Computed values

r²SCAN gives Rh2O3 (R-3c) (-0.8% biaxial strain in the (0001) plane) an electron effective mass m* of 3.12 m0.
PBEsol predicts that Zr2MoCN2 (#156) has a DOS near EF (about ±0.2 eV) of 0.401 states/eV per atom.